| crystal | system | functional | remark | WF [eV] |
|---|---|---|---|---|
| ordered Sb2S0.5Se0.5Te2 | zinc substituting for antimony (Zn_{Sb}) (site 4 of 4) in a sheet, 1 in 8 | DFT-PBEsol | doubtful | 5.52 |
| CuO (copper oxide) | (101)-oriented film, about 8 Å thick, with Se for the outermost O | PBE+U | doubtful | 5.09 |